## YMnInBr6 (P-31c)
hybrid DFT (HSE06) results
calculated Eg^dir: 3.70 eV